Relaxed structures from a DFT study of the recoil ejection of Cl from the surface of initially bare amorphous InGaZnO4, then modified (added HCl: 0.9 per nm²)

They can include metastable forms, forms that only their symmetry keeps from distorting, and reference structures, such as a clean host or a free molecule. Many lattices were held, and may come from another functional. Learned potentials proposed many of the starting structures, and made any amorphous part.

A slab (1 Cl, 12 Ga, 7 H, 12 In, 51 O and 12 Zn atoms), relaxed in r2SCAN with the first 49 atoms held:
95
Lattice="10.829 0 0 0.3179 10.7511 0 0 0 25.7" pbc="T T F"
H 6.159 1.301 2.038
H 9.985 6.903 2
O 6.706 1.677 2.732
H 1.831 8.44 2.737
O 10.09 6.826 2.95
O 8.868 9.608 3.05
H 6.772 5.285 3.134
O 2.513 8.651 3.381
H 3.297 10.146 3.561
Zn 3.717 7.121 3.902
Zn 6.086 3.032 4.03
O 6.423 4.947 3.963
O 2.601 5.678 4.016
In 7.698 0.346 4.124
Zn 0.766 6.134 4.088
Ga 9.493 8.29 4.071
O 3.888 10.652 4.162
O 5.386 7.717 4.442
O 4.489 2.702 5.114
O 0.259 7.92 5.051
O 1.716 3.176 5.243
Zn 1.709 9.127 5.236
Ga 4.83 9.322 5.173
O 7.258 2.042 5.269
In 2.622 1.39 5.402
H 9.552 5.044 5.396
O 10.501 5.272 5.447
O 6.345 10.305 5.376
O 8.415 7.617 5.45
In 3.377 4.463 5.578
In 6.727 6.307 5.645
O 9.246 10.389 5.787
O 0.994 0.127 5.881
O 3.435 8.629 6.243
In 5.629 1.426 6.6
O 8.09 4.944 6.619
O 4.987 5.459 6.582
Ga 10.218 0.599 6.681
O 9.913 2.411 6.734
Zn 8.079 2.971 6.749
In 10.23 7.105 6.838
In 7.68 9.351 6.783
In 0.573 3.853 6.89
O 3.678 0.929 7.12
O 2.184 5.177 7.183
Zn 4.381 7.154 7.381
O 6.287 7.765 7.385
O 6.467 2.804 7.964
Zn 2.419 8.977 7.968
O 6.54 0.059 8.027
O 0.6 8.429 7.955
O 10.431 5.507 8.208
O 8.81 8.28 8.207
Zn 5.702 4.565 8.269
Ga 8.689 4.978 8.44
O 9.949 0.28 8.517
O 1.485 2.482 8.473
Ga 2.925 1.269 8.8
O 3.251 7.331 8.948
Ga 10.2 9.229 9.096
In 2.384 5.424 9.214
O 7.148 5.664 9.172
Ga 7.126 7.53 9.152
O 2.87 10.266 9.283
O 9.016 3.393 9.358
In 10.6 1.964 9.645
O 4.269 4.595 9.602
In 6.383 1.138 9.724
O 4.326 1.713 9.96
O 5.79 8.414 10.289
Zn 3.883 8.397 10.502
O 8.365 7.816 10.613
O 1.265 4.718 10.846
O 10.683 9.616 10.824
Ga 4.719 3.344 10.872
Zn 1.817 10.291 10.93
O 1.304 1.425 11.033
O 6.525 2.886 10.988
Ga 8.258 3.389 11.082
O 7.569 10.666 11.263
O 9.437 2.036 11.566
Ga 7.07 8.924 11.561
O 8.844 4.984 11.836
O 2.491 8.699 11.774
Zn 9.124 0.126 11.853
Ga 10.726 5.13 12.016
In 2.007 3.006 12.057
Ga 8.592 6.86 12.208
Zn 0.682 8.406 12.335
O 3.873 3.478 12.459
O 10.454 6.834 12.608
H 10.442 2.955 12.901
O 7.35 7.881 13.05
O 0.288 3.642 13.14
Cl 10.466 10.018 13.755
